r²SCAN run on CsSc16N16 (space group P-42m) finished: magnetic moment per atom = 0.0 μ_B/atom
r²SCAN run on Ca4LaPd3 (space group #140) finished: magnetic moment per atom = 0.0 μ_B/atom
r²SCAN run on KGd2H2S2 (space group #166) (remark: the magnetic order is undecided) finished: magnetic moment per atom = 2.1 μ_B/atom
r²SCAN run on K2LaSb3O10 (space group #195) finished: magnetic moment per atom = 0.0 μ_B/atom
r²SCAN run on K2Sc12Ge3S12 (space group #12) finished: magnetic moment per atom = 0.0 μ_B/atom
r²SCAN run on Hf2Sn4Ta2O13 (space group #1) finished: magnetic moment per atom = 0.0 μ_B/atom
r²SCAN run on lutetium sesquitelluride (space group #166) finished: magnetic moment per atom = 0.0 μ_B/atom
r2SCAN+U run on CaV7O8 (space group #12) finished: magnetic moment per atom = 0.0 μ_B/atom
r2SCAN+rVV10 run on LiAl5Te4 (space group I-4) finished: magnetic moment per atom = 0.0 μ_B/atom
r²SCAN run on Y7In3O2 (space group #139) finished: magnetic moment per atom = 0.0 μ_B/atom
r²SCAN run on KHf2Ta3N6 (space group #187) finished: magnetic moment per atom = 0.0 μ_B/atom
r2SCAN+rVV10 run on Hf2PS2 (space group #166) finished: magnetic moment per atom = 0.0 μ_B/atom